one-shot HSE06 on r²SCAN+rVV10 orbitals and geometries predicts that a substrate-free GeO<sub>2</sub> film (tetragonal rutile, P42/mnm) with (110) orientation and 6 layers of cations (2×1, bare, 2 Sc for Ge and 1 O vacancy per cell (36 Å²), dopants in the cation layer just beneath the outermost one) (remark: not checked against measurements) has a solution energy (taking up bixbyite Sc2O3 and giving off rutile GeO2) of 1.119 eV per Sc.
LDA on r²SCAN+rVV10 geometries gives an isolated slab with 6 metal-atom layers built from bulk P21/c Hf<sub>0.5</sub>Zr<sub>0.5</sub>O<sub>2</sub> in the (001) orientation (Hf and Zr on alternating planes, 2×1 lateral cell, bare faces, 2 Sc_Hf + 1 V_O in each 53 Å² cell, dopants in the outermost cation plane of the face that had the lower vacuum level prior to doping) (remark: not checked against measurements) an energy of solution of Sc from cubic bixbyite Sc<sub>2</sub>O<sub>3</sub>, releasing monoclinic HfO<sub>2</sub> of -0.291 eV per Sc and a vacuum-level step of the doped film minus that of the undoped film (each as the originally higher-level face minus the other) of 0.23 eV.
one-shot HSE06 on r²SCAN+rVV10 orbitals and geometries gives a free-standing (001) slab of polar orthorhombic (Pca21) ZrO<sub>2</sub> with 6 cation layers (polar axis: c, cell: 1x2 (53 Å²), adsorbates per cell: 2 each of OH⁻ (positive face) and H⁺ (negative face), dopants per cell: 2 Sc on Zr sites (middle layers), O vacancies per cell: 1) (remark: not checked against measurements; the doped film is only metastable; includes a lasting rearrangement of the host; includes a rearrangement of a face) an energy of solution of Sc from cubic bixbyite Sc<sub>2</sub>O<sub>3</sub>, releasing monoclinic ZrO<sub>2</sub> of 0.116 eV per Sc.